AlClI2 adsorbed on Al/Co-terminated CoAl(110) precovered with 6.6 Cl per nm² (0.91 nm² cell) was studied in r2SCAN+rVV10//rev-vdW-DF2 (remark: the same calculation in rev-vdW-DF2 missed its lab check on clean surfaces; the energy of spin polarization is rev-vdW-DF2's; the layer rearranges into a higher form than its reference, and a lower one may exist; an adsorbate has partly split; an adsorbed state may be short-lived; the slab's lower magnetic state isn't used), where its shift in adsorption energy vs. the clean surface (positive if weaker) equals 2.85 eV.
polar orthorhombic (Pca21) HfO2 with Sn on 6.25% of the cation sites ((001) film at +2% biaxial strain, one quasi-random Hf30Sn2O64 cell, uniform polarization reversal with oxygen crossing the cation planes, through Pbcm) was studied in GGA-PBEsol (remark: the same calculation in r2SCAN+rVV10 missed its lab check; real films switch at far lower fields), where its forward intrinsic coercive field (maximum-slope estimate from the switching path) equals 16.8 MV/cm and its Ec,int from the path's maximum slope, backward direction equals 16.8 MV/cm.
Within PBEsol ΔSCF on r2SCAN+rVV10 geometries, a surface O atom (bonded to Ga, Zn and In, and to Zr of the adsorbate; 1.9 Å below the adsorbate-free surface's top heavy atom) beside the adsorbed product of the step O-H* + O-ZrCl3* → (O)2ZrCl2* + HCl (earlier: ZrCl4 binds at O-H and loses Cl as HCl) on OH-terminated amorphous InGaZnO4 (6.9 OH nm⁻²) (at a coverage of 0.86/nm²) (remark: its lab check passed, but had no case like this; one small patch, and a learned potential made the glass; the surface is metastable, as it has a lower form; the product may have lower forms) is found to have an O 1s core ionization energy (relative to the vacuum level of the surface with no adsorbate, calibrated using one experimental peak) of 535.08 eV and a XPS chemical shift of O 1s from the substrate component of 0.43 eV.
A W atom occupying a Hf lattice site in ferroelectric orthorhombic HfO2 (charge 0, spin 1, about C1 symmetry, nucleus: O with 1 W at 2.04 Å and 2 Hf at 2.13 to 2.14 Å, 2.04 Å from the atom with the most spin) was studied in r2SCAN on HSE06 geometries (remark: the electron may be partly the host's own), where its oxygen-17 quadrupole coupling constant (QCC) equals 2.81 MHz and its Voronoi spin population of the atom equals 0.079 electrons.